DFT results

According to DFT-PBEsol, InGa3As4 (space group P-4m2) (on the lattice of InGa3P4) has a lowest optical phonon frequency at Γ (imaginary shown as negative) of 30.93 cm-1.